Crystal  Method  Remark  Refractive index at 633 nm
In₀.₅₇Zn₀.₃₈Si₀.₀₅O₁.₃₃₅ glass  r²SCAN with HSE06's shift  a learned potential made the glass  2.107
In₀.₅₆Zn₀.₃₄Ge₀.₁O₁.₃₈ glass  r²SCAN with HSE06's shift  a learned potential made the glass  2.103